## monoclinic HfO2 [P21/c], Tc on Hf's site, net spin 1 μB at charge -4 and 0 μB at charge -5
r2SCAN results
remark: one charge is never the lowest (negative U); an unsure charge correction; such barriers missed their lab check, and real ones can be far lower
classical capture barrier from the configuration-coordinate curves (electron capture at charge -4): 0.04 eV
Marcus capture barrier (electron capture at charge -4): 0.04 eV

## beta-Si₃N₄, N interstitial (Nᵢ), spin-polarized, total moment 1 μB at charge state 0 and 0 μB at charge state -1, not the lowest-energy structure but a metastable one at charge state -1
r2SCAN results
remark: such barriers missed their lab check, and real ones can be far lower
classical capture barrier from the configuration-coordinate curves (electron capture at charge 0): 1.05 eV
Marcus capture barrier (electron capture at charge 0): 0.87 eV
Marcus capture barrier (hole capture at charge -1): 0.43 eV

## diamond cubic Si, complex of a substitutional Au dopant and a substitutional In dopant (Au_Si–In_Si), spin state with total moment 2 μB for defect charge 0 and 1 μB for defect charge -1
DD-r2SCAN results
remark: the spin is unsure; from an extrapolated curve; such barriers missed their lab check, and real ones can be far lower
classical capture barrier from the configuration-coordinate curves (electron capture at charge 0): 0.28 eV

## alpha-quartz SiO2 [P3221], interstitial N, net spin 1 μB at charge -2 and 0 μB at charge -3, in a metastable form at charge -2
HSE06 results
remark: one charge is never the lowest (negative U); an unsure charge correction; one vibration describes it poorly; such barriers missed their lab check, and real ones can be far lower
classical capture barrier from the configuration-coordinate curves (electron capture at charge -2): 0.00 eV
Marcus capture barrier (electron capture at charge -2): 0.01 eV